CaNi2InZn2 intermetallic in P-3m1 | hybrid DFT (HSE06) (remark: without LO-TO splitting) | highest optical phonon frequency at Γ 198 cm-1
MgMnPd4Au2N2 in I4/mmm | DFT (r2SCAN) (remark: not the ground state; without LO-TO splitting) | highest optical phonon frequency at Γ 632 cm-1
In2PdNi intermetallic in P4/mmm, on the lattice of Mg2PdNi | PET-OMat-S (machine-learned potential) (remark: without LO-TO splitting) | highest optical phonon frequency at Γ 233 cm-1
Mg6CuGa intermetallic in I4/mmm | SevenNet-0 (machine-learned potential) (remark: without LO-TO splitting) | highest optical phonon frequency at Γ 216 cm-1
PbCdSn2Se4 in Pmmm, +3.38% shear strain between [100] and [010] | DFT (r2SCAN) (remark: without LO-TO splitting) | highest optical phonon frequency at Γ 149 cm-1
Pb5CdSe3Te3 in P3m1 | PET-MAD-S 1.6 (machine-learned potential) (remark: without LO-TO splitting) | highest optical phonon frequency at Γ 144 cm-1
palladium copper sulfide (PdCuS2) in Pmna | PET-OMAD-S (machine-learned potential) (remark: without LO-TO splitting) | highest optical phonon frequency at Γ 391 cm-1
Sr6Si2N in Fm-3m | DFT-PBEsol (remark: without LO-TO splitting) | highest optical phonon frequency at Γ 391 cm-1